According to DFT-LDA, Cu3Au-type TiZn$_3$ has a density of states N(E) averaged over approximately E$_F$ ± 0.2 eV of 0.777 states/eV per atom and an avg. Fermi velocity v$_F$ of 3.562 10⁵ m/s.
According to DFT (PBEsol), the (100) surface of Ni-Cu compound NiCu in C2/m (film 9.9 angstroms in thickness) has a density of states N(E) averaged over approximately E$_F$ ± 0.2 eV of 1.048 states/eV per atom, a spin polarization P close to the Fermi level of -59.10 % and a largest atomic spin magnetic moment of 0.518 μ_B.
At the DFT (PBE) level, a (100)-oriented slab of vanadium oxide (VO$_2$) (approx. thickness 9 Å, S instead of the outermost O) shows a density of states N(E) averaged over approximately E$_F$ ± 0.2 eV of 0.381 states/eV per atom, a spin polarization P close to the Fermi level of 86.16 % and a largest atomic spin magnetic moment of 1.385 μ_B.
At the DFT (PBE) level, Cr$_3$TaCN$_3$ (11-20) in P3m1 (film 4.1 angstroms in thickness) (remark: doubtful) shows a density of states N(E) averaged over approximately E$_F$ ± 0.2 eV of 0.793 states/eV per atom.
At the DFT (PBE) level, the (11-20) surface of HfMoN2 in P-6m2 (4.5 Å film) shows a density of states N(E) averaged over approximately E$_F$ ± 0.2 eV of 0.562 states/eV per atom.
At the DFT-LDA level, the (110) surface of Ti-Ta-Re compound TiTaRe$_2$ in Fm-3m (film 6.7 angstroms in thickness) shows a density of states N(E) averaged over approximately E$_F$ ± 0.2 eV of 1.181 states/eV per atom.
According to DFT-LDA, the (11-20) surface of calcium nitride (Ca$_2$N) in R-3m (film 5.3 angstroms in thickness) has a density of states N(E) averaged over approximately E$_F$ ± 0.2 eV of 0.642 states/eV per atom.
According to r2SCAN meta-GGA, a (001)-oriented slab of Au-Cu compound AuCu$_5$ (t$_{film}$ ≈ 13 Å, surface ∥ parent {111}_cubic, outermost Cu → Mg) has a density of states N(E) averaged over approximately E$_F$ ± 0.2 eV of 0.343 states/eV per atom.